Simulation summary

Calculations on NaTlBr4 [P21/c] with r²SCAN yield a high-frequency dielectric constant ε∞ (r2SCAN) of 3.56.
Calculations on Cr3 Si5 Zr2 [P1] with r²SCAN yield a ΔEf of -0.4 eV atom⁻¹.
Calculations on BaIn2Ge6As2 [R-3m] (start: HSE06) with G0W0 from HSE06 with spin-orbit coupling yield a G0W0 class margin of 0.04 eV and a signed inversion gap at the G0W0 level (negative when bands are inverted) of 0.04 eV.
Calculations on a (010)-oriented surface of B4 Be1 C4 Mg1 [Cm] with r2SCAN+rVV10 yield a VBM depth below vacuum of 4.8 eV.
Calculations on a (101)-oriented surface of Fe8 Mn1 [I4/mmm] with r²SCAN yield a surface energy γ of 2.4 J/m2.
Calculations on Ag2 B1 Ga1 O4 [P-1] with r²SCAN yield a density of 6.31 g/cm3, a decomposition energy (negative if stable) of 39 meV per atom and an energy of cohesion of 4.78 eV atom⁻¹.
Calculations on Be2 H6 Mg1 [P21/c] with r²SCAN yield a density of 0.99 g/cm3, a decomposition energy (negative if stable) of 12 meV per atom and an energy of cohesion of 2.73 eV atom⁻¹.
Calculations on Y8CoRhPd6Sb8 [F-43m] with r2SCAN+rVV10 yield a bulk elastic modulus of 96 GPa.
Calculations on a (001)-oriented surface of Co1 Ni2 Si3 V3 [P21/c] with r²SCAN yield a surface energy γ of 2.7 J/m2.
With r²SCAN, we obtain for H4 Hf3 O4 [P21/m] a modulus of rigidity (G) of 105 GPa and a Young's modulus of 269 GPa.
With the RPA on formation and cohesion (on r2SCAN's orbitals), we obtain for B1 C3 N1 [R3m] a RPA formation energy of -0.42 eV atom⁻¹ and an E_coh (RPA) of 6.76 eV atom⁻¹.
Calculations on Co1 F6 Nb1 [P-1] with r2SCAN+U yield a largest site-resolved magnetic moment of 2.62 Bohr magnetons, a μ_0M_s of 0.00 T and an energetic preference for ferromagnetism over the lowest-lying alternative ordering of -1 meV per magnetic atom.